Ta2Nb4As3N3 in Cm by PET-OMAD-S (machine-learned potential) -> energy of formation -0.72 eV per atom
ZnSc4As4S in R3m, -1% uniaxial strain along [11-20] by r2SCAN -> hole mass (harmonic mean over directions) 1.945 m_e, energy relative to the unstrained cell 0.334 meV/atom, uniaxial stress, positive in tension -0.363 GPa
NaSrPbNbO6 in F-43m by MACE-MPA-0 (machine-learned potential) (remark: without LO-TO splitting) -> top optical phonon 771 cm⁻¹
Mg3PbH2 in Cmcm by PBEsol -> density of states within about 0.4 eV of the Fermi level 0.126 states/eV per atom, shear modulus (Hill average) 21.33 GPa, Young's modulus (Hill average) 55.64 GPa, Poisson's ratio (Hill average) 0.304, longitudinal speed of sound in a polycrystal 3.939 km/s, transverse speed of sound in a polycrystal 2.090 km/s